r²SCAN gives a (11-20) slab of 3R-LaCuO2 (terminated by LaCuO2 over LaCuO2) a surface energy γ of 0.84 J m⁻².

r2SCAN+U gives a (112) slab of manganese chromate (space group Cmcm, No. 63) (terminated by O over O, O and CrO) a surface energy γ of 0.53 J m⁻².

r²SCAN gives a (110) slab of Ca2ZrO4 (space group Pbam, No. 55) (terminated by Ca over O) a surface energy γ of 1.35 J m⁻².

r²SCAN predicts that the (001) surface of CaPtSi (space group Pnma) (ending in Ca over Pt) has a surface energy γ of 1.34 J m⁻².

r2SCAN+rVV10 predicts that a (010) slab of Tl2PdSe2 (space group Pbam, No. 55) (terminated by Tl over Se) has a surface energy γ of 0.38 J m⁻².

r²SCAN gives a (113) slab of Y2PdAl8 (space group P4/mmm, No. 123) (terminated by 2 Al over YAl) a surface energy γ of 1.27 J m⁻².

r2SCAN+rVV10 gives a (001) slab of C18H20N4NiO6 (space group P-1, No. 2) (terminated by H over H, C, H, N, 2 C, CH, 2 C and N) a surface energy γ of 0.29 J m⁻².

r²SCAN predicts that a (10-10) slab of Ru7B3 (space group P63mc, No. 186) (terminated by Ru over 2 Ru) has a surface energy γ of 2.66 J m⁻².